DFT results

Compound	Space group	Functional	ħΩ_p [eV]	vF,rms [×10⁶ m/s]	Allen–Dynes logarithmically averaged phonon energy [meV]	Root-mean-square phonon energy ħω_2 weighted by electron–phonon coupling [meV]	λ⟨ω²⟩ [meV²]	λ-weighted median phonon energy [meV]
SrPtSi	P213	PBEsol+SOC	2.5	0.54	15	23	89	14